r²SCAN+rVV10 predicts that CoCp2 adsorbed on Si(111), with one CH3 on each top Si atom (coverage 0.87 per nm², intact) (remark: not checked against measurements) has an E_ad (negative values indicate attraction to the surface) of -0.37 eV. RPBE//rev-vdW-DF2 predicts that Ni(iPr-amd)2 adsorbed on Ni/Si-terminated NiSi(111) precovered with 3.9 Cl per nm² (1.54 nm² cell, iPr-amd: N,N'-diisopropylacetamidinate) (remark: the same calculation in rev-vdW-DF2 missed its lab check on clean surfaces; the surface itself rearranges; the layer rearranges into a higher form than its reference, and a lower one may exist; an adsorbed state may be short-lived; the search may have missed a lower arrangement of the layer) has an adsorption energy, with more negative values meaning stronger binding of 1.92 eV. rev-vdW-DF2 gives Ru(dmpd)2 adsorbed on Ru(10-15) precovered with 5.9 O per nm² (1.69 nm² cell, dmpd: 2,4-dimethylpentadienyl) (remark: this method missed its lab check on clean surfaces; the layer rearranges into a higher form than its reference, and a lower one may exist; the search may have missed a lower arrangement of the layer) an adsorption energy, with more negative values meaning stronger binding of -2.76 eV. r²SCAN+rVV10//rev-vdW-DF2 gives additional I atom adsorbed on the Si-terminated (112) surface of tetragonal WSi2 carrying 5.6 preadsorbed I per nm² (1.24 nm² surface supercell) (remark: the same calculation in rev-vdW-DF2 missed its lab check on clean surfaces; the surface itself rearranges; the layer rearranges into a higher form than its reference, and a lower one may exist; the layer has a lower arrangement that the search missed; may include a further rebuilding of the surface) an adsorption energy, with more negative values meaning stronger binding of -1.72 eV and a ΔΔE_ads vs. clean surface (positive = weaker binding) of 1.12 eV. r²SCAN+rVV10//rev-vdW-DF2 predicts that SiHCl3 adsorbed on Si-terminated CoSi2(111) precovered with 6.3 CH2CHCH2 per nm² (1.12 nm² cell) (remark: the same calculation in rev-vdW-DF2 missed its lab check on clean surfaces; the surface itself rearranges; the search may have missed a lower arrangement of the layer) has an adsorption energy, with more negative values meaning stronger binding of -0.44 eV and a ΔΔE_ads vs. clean surface (positive = weaker binding) of -0.03 eV. r²SCAN+rVV10 gives atomic N adsorbed on bare tetragonal SrTiO3(001), TiO2-ended (surface concentration 0.83E14 cm-2) (remark: not checked against measurements; the real surface's reconstruction is left out; a bond of the surface opens) an E_ad (negative values indicate attraction to the surface) of -2.46 eV and an adsorption energy relative to ½ N2 of 2.33 eV. RPBE//rev-vdW-DF2 predicts that Mo(CH2CHCH2)Cp(CO)2 adsorbed on Mo(110) precovered with 9.1 O per nm² (1.75 nm² surface supercell) (remark: the same calculation in rev-vdW-DF2 missed its lab check on clean surfaces) has an adsorption energy, with more negative values meaning stronger binding of -0.11 eV. optB88-vdW//rev-vdW-DF2 predicts that Ir(MeCp)(cod) adsorbed on Ir(100) (cod: 1,5-cyclooctadiene) (remark: the same calculation in rev-vdW-DF2 missed its lab check) has an adsorption energy, with more negative values meaning stronger binding of -1.71 eV and an E_form (ref. Ir(s), CH4(g), H2(g)) of 13.07 eV. r²SCAN+rVV10//rev-vdW-DF2 gives Ni(iPr-dad)2 adsorbed on Al/Ni-terminated NiAl(110) precovered with 7.3 CH3 per nm² (1.64 nm² cell, iPr-dad: 1,4-diisopropyl-1,4-diazabutadiene) (remark: the same calculation in rev-vdW-DF2 missed its lab check on clean surfaces) an adsorption energy, with more negative values meaning stronger binding of -0.79 eV and a ΔΔE_ads vs. clean surface (positive = weaker binding) of 0.43 eV. RPBE-D3//r²SCAN+rVV10 predicts that Ti(NMe2)4 adsorbed on hydroxylated bixbyite In2O3(111), with 3.4 bridging OH per nm² (non-dissociative adsorption, θ = 0.56 nm⁻²) (remark: not checked against measurements; a bond of the surface opens) has an E_ad (negative values indicate attraction to the surface) of -1.20 eV. rev-vdW-DF2 predicts that adsorbed RuO4 on the mixed Ru/Si-terminated (110) surface of CsCl-type RuSi with a precoverage of 12.3 H atoms per nm² (0.97 nm² surface supercell) (remark: this method missed its lab check on clean surfaces; the surface itself rearranges; the layer rearranges into a higher form than its reference, and a lower one may exist; an adsorbed state may be short-lived) has an adsorption energy, with more negative values meaning stronger binding of -4.45 eV and a ΔΔE_ads vs. clean surface (positive = weaker binding) of 0.29 eV. optB88-vdW//rev-vdW-DF2 gives Si2Cl6 on Mo3Si(110) with Si termination and an O precoverage of 14.8 per nm² (1.35 nm² surface supercell) (remark: the same calculation in rev-vdW-DF2 missed its lab check on clean surfaces; the surface itself rearranges; the layer rearranges into a lower form than its reference; the layer has a lower arrangement that the search missed) an adsorption energy, with more negative values meaning stronger binding of -0.55 eV. r²SCAN+rVV10 gives NH2 adsorbate on the clean (100) surface of nickel (non-dissociative adsorption, θ = 1.04 nm⁻²) (remark: this method missed its lab check) an E_ad (negative values indicate attraction to the surface) of -3.45 eV.